DFT results

wurtzite AlN, complex formed by a N self-interstitial and substitutional O on the N site by HSE06 hybrid DFT (remark: O_N–N_i(+2) is lower with its parts further apart; the host may rearrange around O_N–N_i(+2)) -> binding energy (positive if they attract) (O_N(+1) + N_i(+1) → O_N–N_i(+2)) -1.19 eV
monoclinic HfO2 [P21/c], Mg on Hf's site next to interstitial Li by PBE0 (remark: the host may rearrange around Mg_Hf–Li_i(+1)) -> binding energy (positive if they attract) (Mg_Hf(0) + Li_i(+1) → Mg_Hf–Li_i(+1)) 0.58 eV
h-BN [P63/mmc], Be on B's site next to Mg on B's site by PBE0 (remark: Be_B–Mg_B(-1) has rearranged away from the named sites) -> binding energy (positive if they attract) (Be_B(-1) + Mg_B(0) → Be_B–Mg_B(-1)) 0.74 eV
wurtzite GaN, complex formed by substitutional O on the N site and substitutional B on the Ga site by HSE06 hybrid DFT -> binding energy (positive if they attract) (B_Ga(0) + O_N(+1) → B_Ga–O_N(+1)) 0.53 eV
baddeleyite (ZrO2), complex formed by substitutional Ta on the Zr site and substitutional Mg on the Zr site by HSE06 hybrid DFT (remark: the host may rearrange around Mg_Zr–Ta_Zr(+2); the host may rearrange around Mg_Zr(+2)) -> binding energy (positive if they attract) (Fermi level at the host's own trapped hole's level) -0.02 eV
hexagonal La2O3 [P-3m1], Al on La's site next to interstitial H by HSE06 hybrid DFT -> binding energy (positive if they attract) (Fermi level at the host's own trapped hole's level) 0.42 eV, binding energy (positive if they attract) (Fermi level at mid-gap) 0.85 eV, binding energy (positive if they attract) (Fermi level at the conduction band's bottom) -0.17 eV, binding energy (positive if they attract) (between neutral defects) 1.11 eV
zinc-blende GaAs, complex formed by substitutional N on the As site and substitutional Cu on the Ga site by r2SCAN meta-GGA -> binding energy (positive if they attract) (Cu_Ga(-1) + N_As(0) → Cu_Ga–N_As(-1)) 0.17 eV, binding energy (positive if they attract) (Cu_Ga(-2) + N_As(0) → Cu_Ga–N_As(-2)) 0.20 eV
HfZrO4 [Pc], Sc on Hf's site next to Y on Zr's site, an ordered alloy by HSE06 hybrid DFT -> binding energy (positive if they attract) (Fermi level at mid-gap) -0.12 eV, binding energy (positive if they attract) (Fermi level at the conduction band's bottom) -0.12 eV, binding energy (positive if they attract) (between neutral defects) 0.71 eV
4H-SiC, complex formed by substitutional vanadium on the Si site and antisite C on the Si sublattice by HSE06 hybrid DFT -> binding energy (positive if they attract) (C_Si(0) + V_Si(+1) → C_Si–V_Si(+1)) 0.06 eV, binding energy (positive if they attract) (C_Si(0) + V_Si(0) → C_Si–V_Si(0)) 0.21 eV, binding energy (positive if they attract) (C_Si(0) + V_Si(-1) → C_Si–V_Si(-1)) 0.13 eV
alpha-quartz SiO2, complex formed by substitutional C on the O site and substitutional As on the Si site by HSE06 hybrid DFT (remark: As_Si–C_O can rearrange into a lower defect) -> binding energy (positive if they attract) (Fermi level at mid-gap) 2.79 eV, binding energy (positive if they attract) (between neutral defects) 3.34 eV
beta-Ga2O3 [C2/m], Ge on Ga's site next to N on O's site by PBE0 (remark: the host may rearrange around Ge_Ga–N_O(+3)) -> binding energy (positive if they attract) (Ge_Ga(+1) + N_O(+2) → Ge_Ga–N_O(+3)) -0.89 eV
α-Al2O3 [R-3c, #167], complex formed by a vacant Al site and substitutional Mg on the Al site by HSE06 hybrid DFT (remark: Mg_Al–v_Al(+2) can rearrange into a lower defect; the host may rearrange around Mg_Al–v_Al(+2); Mg_Al–v_Al can rearrange into a lower defect; v_Al(+3) can rearrange into a lower defect; the host may rearrange around v_Al(+3); v_Al can rearrange into a lower defect) -> binding energy (positive if they attract) (Fermi level at the valence band's top) 0.55 eV
fluorite CaF2, complex formed by a vacant F site and substitutional Y on the Ca site by r2SCAN meta-GGA -> binding energy (positive if they attract) (Y_Ca(+1) + v_F(+1) → Y_Ca–v_F(+2)) -0.65 eV, binding energy (positive if they attract) (Y_Ca(+1) + v_F(0) → Y_Ca–v_F(+1)) 0.05 eV, binding energy (positive if they attract) (Y_Ca(+1) + v_F(-1) → Y_Ca–v_F(0)) 0.95 eV, binding energy (positive if they attract) (Y_Ca(0) + v_F(-1) → Y_Ca–v_F(-1)) 0.69 eV